{"formula": "NdPdGa", "sg": "Pnma", "xc": "r2SCAN meta-GGA", "neodymium 5d occupation number per atom": 2.1, "barycentre of the filled part of the Nd 5d band referenced to the Fermi energy [eV]": -2.39, "palladium 4d occupation number per atom": 9.2, "barycentre of the filled part of the Pd 4d band referenced to the Fermi energy [eV]": -3.47, "gallium 4s occupation number per atom": 1.2, "barycentre of the filled part of the Ga 4s band referenced to the Fermi energy [eV]": -6.50}
{"formula": "Ba4CoTi2O10", "sg": "Cmce", "xc": "r2SCAN+U", "oxygen 2p occupation number per atom": 5.1, "VBM-referenced center of mass of the occupied O 2p partial DOS [eV]": -1.88}
{"formula": "orthorhombic Nb₂Ni₂GeSi", "sg": "Pmc2₁", "xc": "r2SCAN meta-GGA", "niobium 4d occupation number per atom": 4.4, "barycentre of the filled part of the Nb 4d band referenced to the Fermi energy [eV]": -2.68, "nickel 3d occupation number per atom": 8.8, "barycentre of the filled part of the Ni 3d band referenced to the Fermi energy [eV]": -2.46, "germanium 4s occupation number per atom": 1.3, "barycentre of the filled part of the Ge 4s band referenced to the Fermi energy [eV]": -9.93}
{"formula": "hexagonal Ca₃Rh(CN)₃", "sg": "P6₃/m", "xc": "r2SCAN meta-GGA", "rhodium 4d occupation number per atom": 8.1, "VBM-referenced center of mass of the occupied Rh 4d partial DOS [eV]": -3.27, "carbon 2p occupation number per atom": 2.8, "VBM-referenced center of mass of the occupied C 2p partial DOS [eV]": -5.94, "nitrogen 2p occupation number per atom": 4.0, "VBM-referenced center of mass of the occupied N 2p partial DOS [eV]": -5.44}
{"formula": "triclinic C₂₄H₂₄CuN₆O₈S₂", "sg": "P1̄", "xc": "r2SCAN+rVV10", "nitrogen 2p occupation number per atom": 3.4, "VBM-referenced center of mass of the occupied N 2p partial DOS [eV]": -5.32, "hydrogen 1s occupation number per atom": 0.6, "VBM-referenced center of mass of the occupied H 1s partial DOS [eV]": -6.64, "copper 3d occupation number per atom": 9.3, "VBM-referenced center of mass of the occupied Cu 3d partial DOS [eV]": -2.20}
{"formula": "cubic PdSbF₆", "sg": "Fm3̄m", "xc": "r2SCAN meta-GGA", "fluorine 2p occupation number per atom": 5.6, "barycentre of the filled part of the F 2p band referenced to the Fermi energy [eV]": -6.21}
{"formula": "monoclinic C₂₀H₁₄BN", "sg": "P2₁", "xc": "r2SCAN+rVV10", "carbon 2p occupation number per atom": 2.9, "VBM-referenced center of mass of the occupied C 2p partial DOS [eV]": -5.12, "hydrogen 1s occupation number per atom": 0.7, "VBM-referenced center of mass of the occupied H 1s partial DOS [eV]": -6.30, "boron 2p occupation number per atom": 1.8, "VBM-referenced center of mass of the occupied B 2p partial DOS [eV]": -4.31}
{"formula": "tetragonal ScIr₂Ga", "sg": "P4/mmm", "xc": "r2SCAN meta-GGA", "scandium 3d occupation number per atom": 1.9, "barycentre of the filled part of the Sc 3d band referenced to the Fermi energy [eV]": -3.33, "iridium 5d occupation number per atom": 8.1, "barycentre of the filled part of the Ir 5d band referenced to the Fermi energy [eV]": -3.02, "gallium 4s occupation number per atom": 1.1, "barycentre of the filled part of the Ga 4s band referenced to the Fermi energy [eV]": -7.99}
{"formula": "tetragonal Pd₂SeBr₂", "sg": "I4₁/amd", "xc": "r2SCAN+rVV10", "palladium 4d occupation number per atom": 9.0, "VBM-referenced center of mass of the occupied Pd 4d partial DOS [eV]": -2.08, "selenium 4p occupation number per atom": 4.3, "VBM-referenced center of mass of the occupied Se 4p partial DOS [eV]": -3.23, "bromine 4p occupation number per atom": 5.3, "VBM-referenced center of mass of the occupied Br 4p partial DOS [eV]": -2.85}
{"formula": "orthorhombic BaZn₂Ga", "sg": "Amm2", "xc": "r2SCAN meta-GGA", "gallium 4p occupation number per atom": 3.2, "barycentre of the filled part of the Ga 4p band referenced to the Fermi energy [eV]": -2.46}
{"formula": "tetragonal PtInSi", "sg": "P4/nmm", "xc": "r2SCAN meta-GGA", "platinum 5d occupation number per atom": 8.9, "barycentre of the filled part of the Pt 5d band referenced to the Fermi energy [eV]": -4.61, "indium 5s occupation number per atom": 1.0, "barycentre of the filled part of the In 5s band referenced to the Fermi energy [eV]": -6.35, "indium 5p occupation number per atom": 2.1, "barycentre of the filled part of the In 5p band referenced to the Fermi energy [eV]": -3.94}
{"formula": "NaSn", "sg": "I41/acd", "xc": "r2SCAN meta-GGA", "tin 5s occupation number per atom": 1.6, "VBM-referenced center of mass of the occupied Sn 5s partial DOS [eV]": -6.54, "tin 5p occupation number per atom": 2.9, "VBM-referenced center of mass of the occupied Sn 5p partial DOS [eV]": -2.00}
{"formula": "monoclinic C₁₀H₁₄Cu₂I₂N₄Se₂", "sg": "P2₁/c", "xc": "r2SCAN+rVV10", "hydrogen 1s occupation number per atom": 0.6, "VBM-referenced center of mass of the occupied H 1s partial DOS [eV]": -7.23, "selenium 4p occupation number per atom": 4.4, "VBM-referenced center of mass of the occupied Se 4p partial DOS [eV]": -3.10, "iodine 5p occupation number per atom": 5.6, "VBM-referenced center of mass of the occupied I 5p partial DOS [eV]": -2.51}
{"formula": "orthorhombic LaPd₃P", "sg": "Aea2", "xc": "r2SCAN meta-GGA", "lanthanum 5d occupation number per atom": 1.9, "barycentre of the filled part of the La 5d band referenced to the Fermi energy [eV]": -2.99, "lanthanum 4f occupation number per atom": 0.2, "barycentre of the filled part of the La 4f band referenced to the Fermi energy [eV]": -2.53, "palladium 4d occupation number per atom": 9.2, "barycentre of the filled part of the Pd 4d band referenced to the Fermi energy [eV]": -3.30}
{"formula": "Ru5AuGa6", "sg": "Immm", "xc": "r2SCAN meta-GGA", "gallium 4p occupation number per atom": 2.0, "barycentre of the filled part of the Ga 4p band referenced to the Fermi energy [eV]": -4.26}
{"formula": "hexagonal Mn₄AlSiC₂", "sg": "P6̄m2", "xc": "r2SCAN meta-GGA", "carbon 2p occupation number per atom": 3.3, "barycentre of the filled part of the C 2p band referenced to the Fermi energy [eV]": -5.45}